Calculated properties

At the HSE06 ΔSCF on r2SCAN+rVV10 geometries level, a Si atom (in SiH2; bonded to 2 H, and to 2 O of the surface) of reacted SiH2Cl2 (split into SiH2 (on O) and 2 × Cl (on La)) on hydroxylated (0001) slab of hexagonal La<sub>2</sub>O<sub>3</sub> (OH coverage: 10.0 nm⁻²) (at a coverage of 0.83/nm²) (remark: not checked against measurements; one of several forms of this termination; the surface is metastable, as it has a lower form; other products may be lower; a little less sure, as it converged slowly) shows a Si 2p3/2 XPS chemical shift vs. Si bonded to 2 H and 2 Cl in SiH<sub>2</sub>Cl<sub>2</sub> vapor of -2.55 eV.

At the HSE06 ΔSCF on r2SCAN+rVV10 geometries level, a Si atom (in C4H12NSi; bonded to 2 H and N, and to O of the surface) of the adsorbed product of the step O-H* + SiH2(NEt2)2 → O-SiH2(NEt2)* + HNEt2 on Ge(100)-(2×1), with one OH and one H on each dimer, and every OH on the same side of the row (coverage 0.78 per nm²) (remark: not checked against measurements; the product may have lower forms) shows a Si 2p3/2 BE shift relative to Si with 2 H and 2 N neighbors in free SiH2(NEt2)2 molecules of -0.25 eV.

At the r2SCAN ΔSCF on r2SCAN+rVV10 geometries level, a Si atom (in Cl2Si; bonded to 2 Cl, and to 2 O of the surface) of the adsorbed product of the step O-H* + O-SiCl3* → (O)2SiCl2* + HCl (earlier: SiCl4 binds at O-H and loses Cl as HCl) on InGaZnO<sub>4</sub> (amorphous, 6.9 surface OH per nm²) (at a coverage of 0.86/nm²) (remark: not checked against measurements; one small patch, and a learned potential made the glass; the surface is metastable, as it has a lower form; the product may have lower forms) shows an E<sub>B</sub>(Si 2p3/2) − E<sub>B</sub>(Si 2p3/2 of Si bonded to 4 Cl in gas-phase SiCl<sub>4</sub>) of -2.76 eV, an initial-state component of the Si 2p3/2 binding energy shift with respect to Si coordinated by 4 Cl atoms in gaseous SiCl<sub>4</sub> of -1.97 eV and a final-state effect on the Si 2p3/2 core-electron binding energy shift from Si bonded to 4 Cl in gaseous SiCl<sub>4</sub> of -0.79 eV.

According to CCSD(T) with a fixed core hole on r2SCAN+rVV10 geometries, a Si atom (bonded to F and 3 C) of gaseous fluorotrimethylsilane (SiMe3F) (isolated molecule) has an E<sub>B</sub>(Si 2p3/2) − E<sub>B</sub>(Si 2p3/2 of Si bonded to 4 H in gas-phase SiH<sub>4</sub>) of -0.05 eV.

At the r2SCAN ΔSCF on r2SCAN+rVV10 geometries level, a Si atom (bonded to 4 H, and to 2 Cu of the surface) of intact adsorbed SiH4 on adsorbate-free Cu(100) (at a coverage of 0.99/nm²) (remark: not checked against measurements; at best metastable, as a reacted form is lower) shows a XPS chemical shift of Si 2p3/2 vs. Si bonded to 4 H in SiH<sub>4</sub>(g) (adsorbate-free surface work function added) of -2.40 eV, a silicon 2p3/2 chemical shift (initial-state part, relative to silicon bonded to 4 H in SiH<sub>4</sub> vapour, after adding the work function of the surface without adsorbates) of 1.11 eV and a final-state (FS) term of the Si 2p3/2 CLS (ref. Si bound to 4 H in SiH<sub>4</sub> gas, adsorbate-free surface WF added) of -3.51 eV.

According to r2SCAN ΔSCF on r2SCAN+rVV10 geometries, a Si atom (in H2Si2; bonded to H and Si, and to 4 Ta of the surface; one of 2 alike) of reacted Si2H6 (split into H2Si2 (on Ta) and 4 × H (on Ta)) on adsorbate-free Ta(110) (at a coverage of 0.81/nm²) (remark: not checked against measurements; other products may be lower) has a vacuum-referenced Si 2p3/2 binding-energy shift (work function of the adsorbate-free surface added) vs. gas-phase Si<sub>2</sub>H<sub>6</sub> (Si bonded to 3 H and Si) of -3.00 eV, an initial-state component of the Si 2p3/2 binding-energy shift with respect to Si bonded to 3 H and another Si in the free Si<sub>2</sub>H<sub>6</sub> molecule (vacuum-referenced by adding the adsorbate-free surface's work function) of 0.45 eV and a screening contribution to the Si 2p3/2 binding energy shift with respect to Si bound to 3 H and Si in gaseous Si<sub>2</sub>H<sub>6</sub> (adsorbate-free surface work function added) of -3.45 eV.

According to HSE06 ΔSCF on r2SCAN+rVV10 geometries, a Si atom (bonded to 3 Cl and Si; one of 2 alike) of intact adsorbed Si2Cl6 on bare, unpassivated (101) surface of the anatase polymorph of TiO<sub>2</sub> (at a coverage of 0.86/nm²) (remark: not checked against measurements; at best metastable, as a reacted form is lower) has a Si 2p3/2 binding energy shift relative to Si bonded to 3 Cl and Si in gas-phase Si<sub>2</sub>Cl<sub>6</sub> of -0.37 eV.

At the r2SCAN ΔSCF on r2SCAN+rVV10 geometries level, a Si atom (in C4H13N2Si; bonded to H and 2 N, and to O of the surface) of the adsorbed product of the step O-H* + SiH(NMe2)3 → O-SiH(NMe2)2* + HNMe2 on hydroxylated bixbyite In<sub>2</sub>O<sub>3</sub>(111) surface with 3.4 bridging OH groups per nm² (at a coverage of 0.56/nm²) (remark: not checked against measurements; the product may have lower forms) shows a Si 2p3/2 core-level shift relative to Si bonded to H and 3 N in gas-phase SiH(NMe2)3 of -0.46 eV, an initial-state part of the Si 2p3/2 shift (relative to Si bonded to H and 3 N in gaseous SiH(NMe2)3) of 0.53 eV and a final-state (screening) part of the Si 2p3/2 shift (relative to Si bonded to H and 3 N in gaseous SiH(NMe2)3) of -0.99 eV.

At the PBEsol ΔSCF on r2SCAN+rVV10 geometries level, a Si atom (in C3H10NSi; bonded to N and 3 C) of reacted SiMe3(NHSiMe3) (split into C3H10NSi (on Hf) and C3H9Si (on O)) on bare m-HfO<sub>2</sub>(001) surface (at a coverage of 0.95/nm²) (remark: not checked against measurements; the surface is metastable, as it has a lower form; other products may be lower) shows a Si 2p3/2 core-level shift relative to Si bonded to N and 3 C in gas-phase SiMe3(NHSiMe3) of -0.17 eV.

According to RPBE ΔSCF on r2SCAN+rVV10 geometries, a Si atom (in C3H9Si; bonded to 3 C, and to N of the surface) of reacted SiMe3(OMe) (split into C3H9Si (on N) and CH3O (on Ta)) on clean, distorted cubic TaN(100) surface (at a coverage of 0.65/nm²) (remark: not checked against measurements; the thin slab distorts; the surface is metastable, as it has a lower form; the slab is probably too thin, so it may be 0.4 eV off; other products may be lower) has a core-level Si 2p3/2 binding-energy shift (relative to Si bonded to O and 3 C in gaseous SiMe3(OMe), after adding the adsorbate-free surface's work function) of -1.71 eV.

At the r2SCAN ΔSCF on r2SCAN+rVV10 geometries level, a Si atom (in SiH3; bonded to 3 H, and to 3 O of the surface) of the adsorbed product of the step O-H* + SiH3(NiPr2) → O-SiH3* + HNiPr2 on chlorinated α-Al<sub>2</sub>O<sub>3</sub>(0001), with 5.1 terminal Cl and 5.1 bridging OH per nm² (at a coverage of 0.73/nm²) (remark: not checked against measurements; the product may have lower forms) shows a shift in Si 2p3/2 binding energy from that of Si bonded to 3 H and N in SiH<sub>3</sub>(NiPr<sub>2</sub>) vapor of 1.99 eV, an initial-state effect on the Si 2p3/2 BE shift relative to the Si atom bonded to 3 H and N in SiH<sub>3</sub>(NiPr<sub>2</sub>) vapor of 3.32 eV and a ΔE<sub>FS</sub> for Si 2p3/2 relative to Si bonded to 3 H and N in gaseous SiH<sub>3</sub>(NiPr<sub>2</sub>) of -1.33 eV.

According to r2SCAN ΔSCF on r2SCAN+rVV10 geometries, a Si atom (in Cl3Si; bonded to 3 Cl, and to O of the surface) of reacted SiCl4 (split into Cl3Si (on O) and CH3Cl (with CH3 from the slab, with no bond to the surface)) on α-cristobalite SiO2(101) with 4.9 OCH3 per nm² (coverage 0.61 per nm²) (remark: not checked against measurements; other products may be lower) has an E<sub>B</sub>(Si 2p3/2) − E<sub>B</sub>(Si 2p3/2 of Si bonded to 4 Cl in gas-phase SiCl<sub>4</sub>) of -1.60 eV, an initial-state component of the Si 2p3/2 binding energy shift with respect to Si coordinated by 4 Cl atoms in gaseous SiCl<sub>4</sub> of -1.02 eV and a final-state effect on the Si 2p3/2 core-electron binding energy shift from Si bonded to 4 Cl in gaseous SiCl<sub>4</sub> of -0.58 eV.

At the PBEsol ΔSCF on r2SCAN+rVV10 geometries level, a Si atom (in SiH2; bonded to 2 H, and to N of the surface) of the adsorbed product of the step SiH3* → SiH2* + H* (earlier: SiH3(NiPr2) dissociates at its bond to NiPr2) on bare, unpassivated (100) TiN (at a coverage of 0.86/nm²) (remark: not checked against measurements; the product may have lower forms) shows a vacuum-referenced Si 2p3/2 BE shift (adsorbate-free substrate's work function added) from the gas-phase SiH<sub>3</sub>(NiPr<sub>2</sub>) value for Si with bonds to 3 H and N of -2.95 eV.

According to PBEsol ΔSCF on r2SCAN+rVV10 geometries, a Si atom (in Cl2H3N2Si; bonded to N and 2 Cl, and to N of the surface) of the adsorbed product of the step N-SiCl3* + N2H4 → N-SiCl2(NHNH2)* + HCl (earlier: SiCl4 binds at N-H and loses Cl as HCl) on Si<sub>3</sub>N<sub>4</sub>(0001) (β phase, NH<sub>2</sub>: 6.0 nm⁻², NH: 6.0 nm⁻²) (at a coverage of 0.67/nm²) (remark: not checked against measurements; the product may have lower forms) has an E<sub>B</sub>(Si 2p3/2) − E<sub>B</sub>(Si 2p3/2 of Si bonded to 4 Cl in gas-phase SiCl<sub>4</sub>) of -3.46 eV.

According to HSE06 ΔSCF on r2SCAN+rVV10 geometries, a Si atom (in Cl3Si; bonded to 3 Cl, and to Zn of the surface) of the adsorbed product of the step SiCl3* → SiCl2* + Cl* (earlier: Si2Cl6 dissociates at its bond to SiCl3; SiCl3 = trichlorosilyl) on adsorbate-free wurtzite-type ZnO(10-10) (at a coverage of 0.75/nm²) (remark: not checked against measurements; the product may have lower forms) has a Si 2p3/2 binding energy shift relative to Si bonded to 3 Cl and Si in gas-phase Si<sub>2</sub>Cl<sub>6</sub> of -2.17 eV.